With r²SCAN, we obtain for a neutral oxygen vacancy in antifluorite Li₂O (O-rich) a formation enthalpy of 7.27 eV.
Calculations on As on N's site next to Si on Ga's site in wurtzite GaN in P63mc with HSE (remark: shallow levels aren't counted) yield an only stable charge state of 1 e.
Calculations on monoclinic Ag3 Br8 Ni1 in C2/m with r2SCAN+U+rVV10 yield a calculated monolayer bandgap Eg of 0.00 eV.
With r2SCAN with HSE06 band edges, we obtain for Li on Sr's site in SrMg2N2 in P-3m1 (remark: further charges may be stable) a (0/1−) charge transition level above the VBM of 0.32 eV and a (0/1−) charge transition level below the CBM of 2.60 eV.
Calculations on the (10-1) facet of Magnéli phase V₅O₉ (O-terminated, with O, O and 2 V beneath) with r²SCAN yield a mean of the two principal surface stresses (tension positive) of 0.1 N/m.
Calculations on the (001) surface of LiInNb3Cl9 in P-1 (ending in Cl over In and Cl, from the bulk band edges) with HSE yield a CBM depth below vacuum of 3.58 eV.
Calculations on a neutral Ru vacancy in RuIrO4 in I41md (Ru-rich) with r²SCAN yield a formation enthalpy of 4.92 eV.
With r2SCAN with HSE06 band edges, we obtain for W on V's site in β-AgVO3 in Cm (site 2a at 0.42 0 0.64) (remark: further charges may be stable) an unpaired-electron count n_unp at a net charge of +1 of 0.00 and an unpaired-electron count n_unp at a net charge of 0 of 1.
With r²SCAN, we obtain for the dilute limit of Ni doping in C49 ZrSi₂ (remark: it replaces Si) an enthalpy of solution at saturation of 1.20 eV and a ΔV on adding the solute of -0.8 Å³ per solute atom.
With HSE, we obtain for the (110) facet of ullmannite-type BiIrS (S-terminated, with Ir beneath, from the bulk band edges) a CBM depth below vacuum of 3.81 eV.
Calculations on the (101) facet of tetragonal Co1 Pd7 in I4/mmm (terminated by half a layer of Co, with Pd beneath) with r²SCAN yield an outward relaxation of surface Co atoms relative to the slab center of -0.31 angstrom.
Calculations on Br on Se's site in GeAsSe in Pnna with DD-RSH-CAM (remark: further charges may be stable) yield a (1+/1−) charge transition level above the VBM of 1.74 eV and a (1+/1−) charge transition level below the CBM of 0.82 eV.